When a (10-11) film of LaZn2As2 (about 10 Å thick (on the ordered crystal's own axes), with Li for the outermost Zn) is calculated with WC, the work function Φ is 2.7 eV.